- (0001) 2H-elemental silicon surface, 9.5 Å thick hydrogen-passivated film: PBEsol ionization potential 4.49 eV
- (101̄0) ordered Mg₀.₅Zn₀.₅O surface [R3̄m], 5.2 Å thin film: LDA ionization potential 4.38 eV
- beryllium zinc oxide BeZnO₂ [I4̄2d], (110)-oriented surface, 9.0 Å thin film: PBE+D3(BJ) ionization potential 6.32 eV
- tellurium(IV) oxide (TeO₂), (001)-oriented slab, ~9 Å thick: PBEsol ionization potential 5.29 eV
- Sc2InAlN4 [C2/m], (010) surface, 6.4 Å film: PBE ionization potential 3.92 eV
- (112̄0) ordered Hg₀.₅Zn₀.₅S surface [P3m1], 5.9 Å thin film: PBEsol ionization potential 5.99 eV
- (100) Hf₂N₂O surface [C2/m], 4.4 Å thin film: PBEsol ionization potential 4.87 eV
- cadmium zinc sulfide Cd₂ZnS₃ [I4̄m2], (100)-oriented surface, 8.1 Å thin film: r2SCAN+D3(BJ) ionization potential 6.23 eV
- aluminium arsenide (AlAs), (110)-oriented slab, ~8 Å thick: BLYP ionization potential 5.16 eV
- (112̄0) Cd₃Se₂Te surface [P3m1], 4.4 Å thin film: PBE ionization potential 5.52 eV
- (112̄0) ordered Ge₀.₇₅Si₀.₂₅ surface [P3m1], 8.0 Å thick hydrogen-passivated film: HSE06 ionization potential 5.13 eV
- (112̄0) CuPt-type GaAs₀.₅Sb₀.₅ surface, 8.3 Å thin film: LDA ionization potential 4.93 eV